Crystal & Space group & Theory & Volume per atom [Å³ per atom] \\
\hline
Ge$_4$S$_7$Te & R3m, No. 160 & DFT (PBEsol) & 20.1 \\
Pt$_2$Au & P$\bar{3}$m1, No. 164 & r2SCAN+SOC & 15.9 \\
Sr3Ga2O6 & I4/mmm & DFT (LDA) & 13.0 \\
CsMgAuSe2 & P2/c & optB86b-vdW & 29.3 \\